| Crystal | Space group | Functional | Result |
|---|---|---|---|
| In4AlAs5 | R3m | PET-OMAD-S (machine-learned potential) | C44 22.49 GPa; Poisson's ratio from the Hill-averaged bulk and shear moduli 0.295; Vickers hardness (empirical model) 3.932 GPa; longitudinal sound speed in the polycrystalline material 4.126 km s⁻¹; transverse elastic wave velocity in the polycrystal 2.224 km s⁻¹; Debye temperature derived from elastic moduli 245.9 K |
| CaSrBa2 | #99 | PET-MAD-S 1.6 (machine-learned potential) | C44 11.43 GPa; Poisson's ratio from the Hill-averaged bulk and shear moduli 0.319 |
| ZrAuAl | F-43m | PBEsol | C44 65.89 GPa; Poisson's ratio from the Hill-averaged bulk and shear moduli 0.305; longitudinal sound speed in the polycrystalline material 4.895 km s⁻¹; transverse elastic wave velocity in the polycrystal 2.593 km s⁻¹; Debye temperature derived from elastic moduli 316.1 K |
| LaBaNaI6 | #143 | MACE-MPA-0 (machine-learned potential) | C44 14.86 GPa; Poisson's ratio from the Hill-averaged bulk and shear moduli 0.300; longitudinal sound speed in the polycrystalline material 2.619 km s⁻¹; transverse elastic wave velocity in the polycrystal 1.399 km s⁻¹; Debye temperature derived from elastic moduli 137.2 K |